When one impact of a neutral 25 eV Ar atom on uncovered Al(100) substrate (incident along the normal, aimed at a point 0.1 Å from the highest Al atom, on a line that passes 0.10 Å from Al at the top and 1.90 Å from Al 2.1 Å below the top, slab at 0 K, depths below the host's highest atom, negative above it) is calculated with r2SCAN molecular dynamics (remark: one trajectory, not a mean), the kinetic energy of the slab (at 311.4 fs) is 2.94 eV.

We ran LAK on r2SCAN geometries on a Zn atom (bonded to 4 O; 3.11 Å from the defect) at an O vacancy holding one H (charge +1; as H on metal; the missing O was bonded to 4 Zn; nearest metals Zn at 1.9 Å, Zn at 2.0 Å, Zn at 2.1 Å, Zn at 3.1 Å and Zn at 3.1 Å) in amorphous In-Zn oxide (In:Zn = 1:5) (remark: such values missed their lab check; a learned potential made the glass) and found that its quadrupole coupling C_Q of ⁶⁷Zn is -8.4 MHz.